DFT results

| formula | space group | theory | remark | result |
|---|---|---|---|---|
| Al3LaO6 | C2/c, No. 15 | G0W0 from r2SCAN | - | calculated QP gap at the G0W0 level 6.89 eV |
| Zr3Lu4O12 | P-1, No. 2 | DFT-HSE06 | - | calculated min. direct gap 5.96 eV; calculated E_gap with SO coupling 5.82 eV |
| InCu3Cs2Te4 | Ibam, No. 72 | r2SCAN+rVV10 | - | density ρ 6.02 g cm⁻³; energy relative to competing phases 49 meV/atom; cohesive energy Ec 3.24 eV atom⁻¹ |
| ThCr2Si2-type Co2SmP2 | - | DFT-r2SCAN | 4f moments left out; the magnetic order is undecided | max. atomic moment 0.88 Bohr magnetons; magnetic polarization J 0.27 T; magnitude of the spin polarization at the Fermi level 1 %; energy of the lowest non-ferromagnetic order relative to the ferromagnetic state 0.0 meV per magnetic atom |
| Hg2AgPt2 | R-3m, No. 166 | DFT-PBEsol | - | calculated bandgap 0.00 eV |
| Pd8Zr27N24 | R32 | DFT-r2SCAN | - | magnetic moment per atom 0.00 μB/atom |
| Hf4TeSe7 | P3m1 | r2SCAN+rVV10 | - | compression modulus 33 GPa |
| Tb2Se3 | Fddd, No. 70 | r2SCAN+rVV10 | 4f levels left out | calculated bandgap 1.55 eV |
| IrCr3Cd2S8 | P4_332, No. 212 | DFT-r2SCAN | - | modulus of elasticity in shear 35 GPa; elastic modulus 93 GPa |
| NiSrP2O7 | P2_1/c, No. 14 | r2SCAN+U | - | density ρ 3.85 g cm⁻³; energy relative to competing phases 3 meV/atom |
| Hf8Si7Se9 | P-4m2, No. 115 | r2SCAN+rVV10 | - | compression modulus 111 GPa |
| Nb2TaO6 | P4_2/mnm, No. 136 | DFT-r2SCAN | - | magnetic moment per atom 0.00 μB/atom |
| ZrCaBa2H2O4 | P4/mbm, No. 127 | an estimate of Ce³⁺'s light (r2SCAN+U ΔSCF and a learned potential's force constants, scaled to measurement) | - | estimated photon energy of 5d → 4f emission from trivalent cerium 0.78 eV |
| Pd3IrSb4 | P-3m1, No. 164 | DFT-r2SCAN | - | average volume per atom 20.4 Å³/atom |
| GaBePSe | R3m, No. 160 | HSE06+D3 | - | calculated min. direct gap 3.59 eV; calculated E_gap with SO coupling 2.22 eV; density ρ 4.29 g cm⁻³; energy relative to competing phases 55 meV/atom |
| ZnMgO2 | Pna2_1, No. 33 | DFT-r2SCAN | - | average volume per atom 11.9 Å³/atom |